1. rock-salt PbTe, Ge_Pb defect, site fraction 1/16: PBE cell length a 6.541 Å, ⟨d⟩ from the doped site to its 6 NNs 3.167 Å, volume change per atom -0.592 %